Simulation summary

We ran r2SCAN+rVV10 on the antipolar Pbca phase of Hf₀.₅Zr₀.₅O₂ with Al substituted on 6.25% of the cation sites and 1.56% of the O sites vacant for charge compensation (epitaxially strained to the (001) plane of the polar phase at 0% biaxial strain, in its own lowest-energy orientation, single Hf₁₅Zr₁₅Al₂O₆₃ SQS) and found that its average volume per cation is 32.87 Å3 and its mean biaxial stress (tension positive) is -0.4 GPa.
We ran r2SCAN+rVV10 on cerium-doped tetragonal-phase Hf₀.₅Zr₀.₅O₂ (P42/nmc), doping level 12.5% of cation sites (epitaxially strained to the (111) plane of the polar phase at -2% biaxial strain, in its own lowest-energy orientation, single Hf₁₄Zr₁₄Ce₄O₆₄ SQS) (remark: the tetragonal cell is distorted, and is tetragonal only on average) and found that its average volume per cation is 34.29 Å3 and its mean biaxial stress (tension positive) is -1.6 GPa.
We ran r2SCAN+rVV10 on wurtzite AlN doped with 25% Y on the cation sites, with the dopants aligned in continuous columns along the c axis (stress: 0, cell: Al₃₆Y₁₂N₄₈, polarization reversal path: lowest found without constraints, formula units switched: 48) and found that its volume per cation site at the transition state is 24.29 Å3, its ratio of lattice constants c/a at the transition state is 1.567 and its calculated bandgap energy (at the transition state) is 3.12 eV.
When Pca2₁ Hf₀.₅Zr₀.₅O₂ with 6.25% La on cation sites and 3.12% F on anion sites (stress-free boundary conditions, one quasirandom Hf₁₅Zr₁₅La₂O₆₂F₂ simulation cell, whole-cell polarization switching that swaps polar and spacer layers) is calculated with r2SCAN+rVV10 (remark: the band's highest image may be no saddle; another path to the same state is lower), the volume per cation site at the transition state is 36.57 Å3 and the calculated bandgap energy (at the transition state) is 4.94 eV.
When Mg/Hf co-doped zinc-blende Al₀.₆₇Sc₀.₃₃N (8.33% Mg and 8.33% Hf, as fractions of cation sites) (no applied stress, one SQS realization with cell contents Al₂₄Sc₁₆Hf₄Mg₄N₄₈) is calculated with r2SCAN+rVV10, the average volume per cation is 24.44 Å3.
When manganese-doped ZrO₂ in the polar Pca2_1 phase, Mn on 9.38% of cation sites with compensating V_O on 4.69% of O sites (no applied stress, one SQS realization with cell contents Zr₂₉Mn₃O₆₁) is calculated with r2SCAN+rVV10 (remark: a more distorted form of the stress-free polar phase is lower), the average volume per cation is 33.79 Å3, the mean displacement of the anions along the polar axis from the cubic fluorite positions is 0.229 angstrom and the total spin magnetic moment per cell, from a ferromagnetic starting configuration is 15 μB.
When polar orthorhombic (Pca21) ZrO2 with Ba on 3.12% of the cation sites and compensating vacancies on 1.56% of the O sites ((111) film at +2% biaxial strain, one quasi-random Zr31BaO63 cell, uniform polarization reversal with oxygen crossing the cation planes, through Pbcm) is calculated with r2SCAN+rVV10, the volume per cation site at the transition state is 34.43 Å3 and the calculated bandgap energy (at the transition state) is 3.89 eV.
We ran r2SCAN+rVV10 on wurtzite GaN with Mg on 16.7% of the cation sites and Hf on 16.7% of the cation sites (stress-free, one quasi-random Ga32Mg8Hf8N48 cell) and found that its average volume per cation is 24.24 Å3, its c/a ratio is 1.589 and its mean u parameter is 0.3832.
We ran r2SCAN+rVV10 on Pca2₁ ZrO₂ with 6.25% Y on cation sites and compensating vacancies on 1.56% of O sites, dopants filling adjacent cation planes perpendicular to the b axis in turn (stress: 0, cell: Zr₃₀Y₂O₆₃, polarization reversal path: lowest found without constraints, formula units switched: 32) and found that its volume per cation site at the transition state is 34.18 Å3 and its calculated bandgap energy (at the transition state) is 4.10 eV.
When zinc-blende-type GaN alloyed with Sc at a cation fraction of 4.17% (no applied stress, one SQS realization with cell contents Ga₄₆Sc₂N₄₈) is calculated with r2SCAN+rVV10, the average volume per cation is 22.86 Å3.
We ran r2SCAN+rVV10 on wurtzite-type AlN with gallium substituted on 16.7% of the cation sites (no applied stress, one SQS realization with cell contents Al₄₀Ga₈N₄₈) and found that its average volume per cation is 21.06 Å3, its c/a ratio is 1.609 and its mean u parameter is 0.3804.
When tetragonal (P42/nmc) ZrO2 with Ge on 6.25% of the cation sites (stress-free, one quasi-random Zr30Ge2O64 cell) is calculated with r2SCAN+rVV10, the average volume per cation is 33.45 Å3.
When Hf₀.₅Zr₀.₅O₂ (Pca2₁) doped with Ce at 6.25% of the cation sublattice (zero stress, single Hf₁₅Zr₁₅Ce₂O₆₄ SQS, homogeneous polarization switching via Pbcm, O ions crossing the cation planes) is calculated with r2SCAN+rVV10, the volume per cation site at the transition state is 33.17 Å3 and the calculated bandgap energy (at the transition state) is 2.41 eV.
We ran r2SCAN+rVV10 on Pca2₁ HfO₂ (film orientation (011), biaxial strain -3%, switching mode uniform, path via Pbcm with O through the cation planes) and found that its volume per cation site at the transition state is 31.56 Å3 and its calculated bandgap energy (at the transition state) is 5.00 eV.
We ran r2SCAN+rVV10 on zinc-blende-type GaN alloyed with B at a cation fraction of 8.33% (no applied stress, one SQS realization with cell contents Ga₄₄B₄N₄₈) and found that its average volume per cation is 21.54 Å3.
When P42/nmc Hf₀.₂₅Zr₀.₇₅O₂ containing 1.56% uncompensated V_O per O site (no applied stress, one SQS realization with cell contents Zr₂₄Hf₈O₆₃) is calculated with r2SCAN+rVV10, the average volume per cation is 33.36 Å3.
When wurtzite GaN with Gd on 16.7% of the cation sites ((0001) film at +2% biaxial strain, one quasi-random Ga40Gd8N48 cell, lowest unconstrained path found for polarization reversal in 48 formula units) is calculated with r2SCAN+rVV10 (remark: 4f levels left out), the volume per cation site at the transition state is 25.53 Å3, the ratio of lattice constants c/a at the transition state is 1.560 and the calculated bandgap energy (at the transition state) is 1.81 eV.
We ran r2SCAN+rVV10 on Pca2₁ ZrO₂ with 6.25% Sc on cation sites and 3.12% F on anion sites (zero stress, single Zr₃₀Sc₂O₆₂F₂ SQS, homogeneous polarization switching via the tetragonal phase) and found that its volume per cation site at the transition state is 33.90 Å3 and its calculated bandgap energy (at the transition state) is 4.66 eV.
When rock salt-type AlN:Mg,Zr (16.7% Mg, 16.7% Zr, relative to all cations) (no applied stress, one SQS realization with cell contents Al₃₂Mg₈Zr₈N₄₈) is calculated with r2SCAN+rVV10, the average volume per cation is 18.63 Å3.
We ran r2SCAN+rVV10 on antipolar orthorhombic (Pbca) HfO2 with Al on 6.25% of the cation sites, Si on 3.12% of the cation sites and compensating vacancies on 1.56% of the O sites (stress-free, one quasi-random Hf29Al2SiO63 cell) and found that its average volume per cation is 32.38 Å3.
We ran r2SCAN+rVV10 on polar orthorhombic (Pca21) HfO2 with Mg on 6.25% of the cation sites and Ta on 12.5% of the cation sites (stress-free, one quasi-random Hf26Ta4Mg2O64 cell) and found that its average volume per cation is 32.73 Å3 and its mean displacement of the anions along the polar axis from the cubic fluorite positions is 0.276 angstrom.
We ran r2SCAN+rVV10 on wurtzite AlN with In on 41.7% of the cation sites (stress-free, one quasi-random Al28In20N48 cell, lowest unconstrained path found for polarization reversal in 48 formula units) and found that its volume per cation site at the transition state is 25.20 Å3, its ratio of lattice constants c/a at the transition state is 1.638 and its calculated bandgap energy (at the transition state) is 1.71 eV.
We ran r2SCAN+rVV10 on polar orthorhombic (Pca21) Hf0.5Zr0.5O2 with Ca on 3.12% of the cation sites and compensating vacancies on 1.56% of the O sites ((111) film at +1% biaxial strain, one quasi-random Zr16Hf15CaO63 cell, uniform polarization reversal with the polar and spacer layers swapping roles) and found that its volume per cation site at the transition state is 33.90 Å3 and its calculated bandgap energy (at the transition state) is 4.33 eV.
We ran r2SCAN+rVV10 on calcium-doped ZrO₂ in the polar Pca2_1 phase, Ca on 3.12% of cation sites with compensating V_O on 1.56% of O sites (no applied stress, one SQS realization with cell contents Zr₃₁CaO₆₃) and found that its average volume per cation is 34.07 Å3 and its mean displacement of the anions along the polar axis from the cubic fluorite positions is 0.275 angstrom.
When wurtzite AlN doped with 8.33% In on the cation sites, with the dopants aligned in continuous columns along the c axis (stress-free Al₄₄In₄N₄₈ supercell, coherent polarization reversal via the layered hexagonal structure) is calculated with r2SCAN+rVV10, the volume per cation site at the transition state is 20.26 Å3, the ratio of lattice constants c/a at the transition state is 1.278 and the calculated bandgap energy (at the transition state) is 3.23 eV.
When magnesium-doped Hf₀.₅Zr₀.₅O₂ in the polar Pca2_1 phase, Mg on 3.12% of cation sites with compensating V_O on 1.56% of O sites (biaxially strained (+1%) (111) film, single Zr₁₆Hf₁₅MgO₆₃ SQS, coherent polarization reversal, O-crossing path through Pbcm (cation planes traversed)) is calculated with r2SCAN+rVV10, the volume per cation site at the transition state is 33.37 Å3 and the calculated bandgap energy (at the transition state) is 3.96 eV.
When oxygen-doped wurtzite Al₀.₆₇Sc₀.₃₃N (6.25% of the anion sites) with 2.08% compensating cation vacancies (fully relaxed, one Al₃₁Sc₁₆N₄₅O₃ SQS, uniform switching through the layered hexagonal (P6_3/mmc) structure) is calculated with r2SCAN+rVV10, the volume per cation site at the transition state is 21.96 Å3, the ratio of lattice constants c/a at the transition state is 1.286 and the calculated bandgap energy (at the transition state) is 2.21 eV.
When wurtzite GaN with Nd on 16.7% of the cation sites (stress-free, one quasi-random Ga40Nd8N48 cell) is calculated with r2SCAN+rVV10, the average volume per cation is 25.04 Å3, the c/a ratio is 1.605 and the mean u parameter is 0.3807.
When polar orthorhombic (Pca21) Hf0.5Zr0.5O2 with In on 6.25% of the cation sites and Ta on 6.25% of the cation sites (stress-free, one quasi-random Hf14Zr14In2Ta2O64 cell, uniform polarization reversal with the polar and spacer layers swapping roles) is calculated with r2SCAN+rVV10 (remark: another path to the same state is lower), the volume per cation site at the transition state is 35.53 Å3 and the calculated bandgap energy (at the transition state) is 4.63 eV.
We ran r2SCAN+rVV10 on polar orthorhombic (Pca21) Hf0.5Zr0.5O2 with La on 6.25% of the cation sites and compensating vacancies on 1.56% of the O sites ((001) film at -3% biaxial strain, one quasi-random Hf15Zr15La2O63 cell, uniform polarization reversal through the tetragonal structure) (remark: the tetragonal structure is distorted) and found that its volume per cation site at the transition state is 32.90 Å3 and its calculated bandgap energy (at the transition state) is 4.27 eV.
We ran r2SCAN+rVV10 on Gd,Ga-codoped polar orthorhombic (Pca2_1) ZrO₂ with Gd on 6.25% and Ga on 6.25% of the cation sites and compensating vacancies on 3.12% of the O sites (no applied stress, one SQS realization with cell contents Zr₂₈Gd₂Ga₂O₆₂) and found that its average volume per cation is 34.22 Å3 and its mean displacement of the anions along the polar axis from the cubic fluorite positions is 0.240 angstrom.
When ZB GaN containing germanium dopants on 18.8% of cation sites and compensating cation vacancies at a site fraction of 6.25% (no applied stress, one SQS realization with cell contents Ga₃₆Ge₉N₄₈) is calculated with r2SCAN+rVV10, the average volume per cation is 22.40 Å3.